First-principles data

GeHf2Te3 (P-3m1) by HSE06 → computed band gap 0.00 eV
Ta5 V1 (Cmmm), +2.25% isotropic strain within the (010) plane by r2SCAN → min. optical phonon freq. at Γ (imag. as negative) 78.07 cm-1
ZrTi3Pd2 (Amm2) by LDA (remark: doubtful: it includes the strain energy of another functional's geometry) → energy relative to the composition-weighted average of Zr₂Pd and Ti₂Pd in their I4/mmm forms 28.77 meV/atom
Hf1 In1 N2 (P4/mmm) by RPA@r2SCAN → energy relative to the composition-weighted average of HfN and InN in their Fm3̄m forms 193.8 meV/atom